Simulation summary

## GaIn (C2/m, No. 12)
rSCAN results
electronic density of states near the Fermi level (within about 0.2 eV): 0.372 states/eV per atom
mean Fermi speed: 14.47 10⁵ m/s

## Hg4S3Se (Pm)
PET-OMAD-S (machine-learned potential) results
cell volume per atom: 26.2 A^3/atom

## AsGe2SbTe5 (P3m1, No. 156), -1.5% biaxial strain in the (0001) plane
rev-vdW-DF2 results
out-of-plane strain ε⊥ for the (0001) orientation: 1.567 %

## O3W (Im-3, No. 204), +3.6% shear strain between [001] and [110]
GGA-PBE results
remark: doubtful
electron effective mass: 0.24 m_e
observed: unstrained O3W (P21/c): electron mass = 0.9 m_e (298 K, approximate value)

## Al2Ga3InN6 (P3m1, No. 156)
GGA-PBE results
electron effective mass: 0.19 m_e

## CdS2Zn (P-4m2, No. 115), -1% uniaxial strain along [110]
PET-OMat-S (machine-learned potential) results
cell volume per atom: 23.0 A^3/atom

## AsGa2In2N3 (R3m, No. 160)
GFN1-xTB (tight binding) results
remark: doubtful: it relaxed to a cell whose proportions differ from the given one's by over 8%; without LO-TO splitting
maximum zone-center phonon frequency (no LO-TO splitting): 450 cm^-1

## WMnB8 (P2/m)
SevenNet-l3i5 (machine-learned potential) results
cell volume per atom: 8.2 A^3/atom

## Ge4SSe3 (Pm), +3.6% uniaxial strain along [100]
rVV10 results
strain-induced change in total energy: 1.749 meV per atom
uniaxial stress σ (positive in tension): 0.634 GPa

## Ba2O6SnTi (Fm-3m, No. 225)
GGA-PBEsol results
ρ: 6.728 g/cm³
average nearest-neighbour interatomic distance: 2.160 Å
cell length a: 8.095 Å
avg. NN distance at the Ba site (8 neighbors): 2.862 Å

## Ruddlesden-Popper Ba2O4Sn (I4/mmm, No. 139), -3.6% biaxial strain in the (001) plane, other dimensions held
CHGNet 0.3.0+D3(BJ) (machine-learned potential) results
remark: without LO-TO splitting
maximum zone-center phonon frequency (no LO-TO splitting): 691 cm^-1

## Ag2AuBi2 (Cmce, No. 64), +1.2% biaxial strain in the (100) plane
GGA-PBEsol results
strain-induced change in total energy: 2.299 meV per atom
average in-plane stress (tensile positive): 1.256 GPa

## monoclinic MoTe2, +2% biaxial strain in the (001) plane
LDA results
electronic density of states near the Fermi level (within about 0.4 eV): 0.378 states/eV per atom
strain-induced change in total energy: 9.126 meV per atom
average in-plane stress (tensile positive): 2.898 GPa

## I4PbSn (R-3m, No. 166), +0.5% biaxial strain in the (0001) plane
optB88-vdW results
electron effective mass: 0.37 m_e

## Se (Pm-3m, No. 221)
GGA-PBE results
electronic density of states near the Fermi level (within about 0.2 eV): 0.508 states/eV per atom
mean Fermi speed: 15.72 10⁵ m/s

## Hg2STe (P-4m2, No. 115)
PET-OMAD-S (machine-learned potential) results
frequency of the lowest Γ-point optical mode (negative values denote imaginary frequencies): 13.84 cm^-1